Calculated properties

Compound	Symmetry	Case	Method	Mean lattice thermal conductivity in r2SCAN+U at 300 K [W/(m K)]	Lattice thermal conductivity in its worst direction at 300 K by the Boltzmann equation in r2SCAN+U [W/(m K)]	Ratio of the best direction's lattice thermal conductivity to the worst's at 300 K by the Boltzmann equation in r2SCAN+U	Mean width of the phonons, as a share of their frequency, at 300 K by the Boltzmann equation in r2SCAN+U [%]	Share of the lattice thermal conductivity that is tunnelling between modes at 300 K by the Boltzmann equation in r2SCAN+U [%]
silver copper cobalt oxide (Ag₂CuCo₃O₆)	#164	temperature: 300	Boltzmann equation in r2SCAN+U	68.4	28.96	3.05	0.86	0.28